WC run on In4Ga2AsP2Sb3 in #1 (remark: doubtful: it includes the strain energy of another functional's geometry) finished: enthalpy of formation = -0.14 eV atom⁻¹
PET-OMat-S (machine-learned potential) run on CaMgGe in F-43m finished: min. optical phonon freq. at Γ (imag. as negative) = 193.8 cm-1
PBEsol run on 4H-SiC in P63mc, (10-10) surface, 5.3 Å film, hydrogen-capped finished: ionization potential (IP) = 5.10 eV
LDA run on LaPdGa3 in #119 finished: unit-cell parameter a = 4.228 Å, c-axis length = 10.42 Å